First-principles data

the gas-phase dissociative electron attachment e⁻ + W(iPr)F5 → W(iPr)F4⁻ + F by r²SCAN-D4//ωB97X-D3(BJ) (remark: not checked against measurements) => 0 K thermochemical threshold energy 2.97 eV
electron-induced dipolar dissociation of gaseous SiH2I into I⁻ and SiH2⁺ by CCSD(T)//ωB97X-D3(BJ) (remark: not checked against measurements) => 0 K thermochemical threshold energy 8.35 eV
gas-phase reaction e + CI4 → CI3 + I⁺ + 2e by PBE0-D3(BJ)//ωB97X-D3(BJ) => 0 K thermochemical threshold energy 11.86 eV
the gas-phase dissociative electron attachment e⁻ + SeBr(NH2) → SeBr + NH2⁻ by PBE0-D3(BJ)//ωB97X-D3(BJ) (remark: not checked against measurements) => 0 K thermochemical threshold energy 1.97 eV
gas-phase dissociative electron attachment e⁻ + CF3OCF=CF2 → CF2CFO⁻ + CF3, parent molecule: perfluoro(methyl vinyl ether) by CCSD(T)//ωB97X-D3(BJ) (remark: not checked against measurements) => 0 K thermochemical threshold energy 0.35 eV
gas-phase ion-pair formation e⁻ + IrCp(C2Me2)(CO) → Ir(C2Me2)(CO)⁺ + Cp⁻ + e⁻, C2Me2: 2-butyne by B2GP-PLYP-D3(BJ)//ωB97X-D3(BJ) (remark: not checked against measurements) => 0 K thermochemical threshold energy 9.17 eV
gas-phase ion-pair formation e⁻ + Me2NNH2 → NMe2⁺ + NH2⁻ + e⁻, parent molecule: 1,1-dimethylhydrazine by r²SCAN-D4//ωB97X-D3(BJ) (remark: not checked against measurements; a ground state's spin is unsure; the ion is taken intact, though it has a lower isomer) => 0 K thermochemical threshold energy 10.32 eV
gas-phase dissociative electron attachment e⁻ + GeH2Et → GeH2 + C2H5⁻ by PBE0-D3(BJ)//ωB97X-D3(BJ) (remark: not checked against measurements) => 0 K thermochemical threshold energy 2.44 eV
the gas-phase dissociative electron attachment e⁻ + AlCl2(AsH3) → AlCl(AsH3)⁻ + Cl by ωB97M-V//ωB97X-D3(BJ) (remark: not checked against measurements) => 0 K thermochemical threshold energy 3.06 eV
gas-phase dissociative ionization e⁻ + tBuCHO → (CH3)2CCHO⁺ + CH3 + 2 e⁻, parent molecule: 2,2-dimethylpropanal by CCSD(T)//ωB97X-D3(BJ) => 0 K thermochemical threshold energy 11.49 eV
gas-phase dissociative ionization e⁻ + MeNHNH2 → NHMe + NH2⁺ + 2 e⁻, parent molecule: methylhydrazine by CCSD(T)//ωB97X-D3(BJ) => 0 K thermochemical threshold energy 13.78 eV
electron-induced heterolysis VO(OH)2 → VO(OH)⁺ + OH⁻ in the gas phase by B2GP-PLYP-D3(BJ)//ωB97X-D3(BJ) (remark: not checked against measurements) => 0 K thermochemical threshold energy 10.95 eV
dissociative electron attachment to gas-phase C2F3I producing CFI⁻ and CF2, parent molecule: trifluoroiodoethylene by r²SCAN-D4//ωB97X-D3(BJ) (remark: not checked against measurements) => 0 K thermochemical threshold energy 2.09 eV
the gas-phase ion-pair formation e⁻ + nOctSH → CH3CH2CH2CH2CH2CH2CH2CH2S⁺ (rearranged) + H⁻ + e⁻, parent molecule: 1-octanethiol by B2GP-PLYP-D3(BJ)//ωB97X-D3(BJ) (remark: not checked against measurements) => 0 K thermochemical threshold energy 9.57 eV
electron-impact production of F⁺ from gaseous AlF with neutral Al and 2 free electrons in the final state by B2GP-PLYP-D3(BJ)//ωB97X-D3(BJ) (remark: not checked against measurements) => 0 K thermochemical threshold energy 24.26 eV
gas-phase dissociative ionization e⁻ + AlMe2(O2CH) → AlMe2⁺ + O2CH + 2 e⁻ by B2GP-PLYP-D3(BJ)//ωB97X-D3(BJ) (remark: not checked against measurements) => 0 K thermochemical threshold energy 12.24 eV